DFT results

- Ba2AuIn (space group P4/mmm): r2SCAN meta-GGA Ba 5p orbital occupancy per atom 6.0, mean energy of the filled barium 5p states measured from the Fermi level -14.13 eV, Au 5d orbital occupancy per atom 9.9, mean energy of the filled gold 5d states measured from the Fermi level -4.12 eV, In 5s orbital occupancy per atom 1.7, mean energy of the filled indium 5s states measured from the Fermi level -5.07 eV
- CaP₂Sn₂ (space group P6₃/mmc): r²SCAN+rVV10 electron effective mass for density of states calculations 1.1 m_e, conduction-band effective DOS at 300 K 3e+19 per cm³, energy difference between the first and second conduction bands 0.14 eV, hole effective mass 0.32 m_e, m*_DOS,h 0.43 m_e, effective valence band density of states (300 K) 7e+18 per cm³